Calculated properties

formula; space group; case; method; linear thermal expansion coefficient at 300 K from molecular dynamics with a DFT-corrected potential [ppm/°C]
HfSiO4; I4_1/amd, No. 141; temperature: 1200; PET-MAD corrected by r2SCAN, by classical dynamics at 300 K; 4.9
ThTiO4; I4_1/amd, No. 141; temperature: 1200; PET-MAD corrected by r2SCAN, by classical dynamics at 300 K; 3.8
MgBe3V8O24; P1, No. 1; temperature: 800; PET-MAD corrected by r2SCAN, by classical dynamics at 300 K; -5.6
NdAsO4; I4_1/amd, No. 141; temperature: 1200; PET-OMat corrected by r2SCAN, by classical dynamics at 300 K; 5.1
SrHfSiO5; C2/c, No. 15; temperature: 1200; PET-MAD corrected by r2SCAN, by classical dynamics at 300 K; 6.2